{"formula": "Zr3TiO8", "sg": "Pm", "xc": "HSE", "remark": "doubtful: the cell and its end members may not have kept one structure", "excess enthalpy over a mechanical mixture of Pnma TiO2 and Pnma ZrO2 [meV per atom]": 28.28}
{"formula": "ZrTiO4", "sg": "Pmc21", "xc": "r²SCAN", "remark": "doubtful: the cell and its end members may not have kept one structure", "excess enthalpy over a mechanical mixture of Pnma TiO2 and Pnma ZrO2 [meV per atom]": 38.99}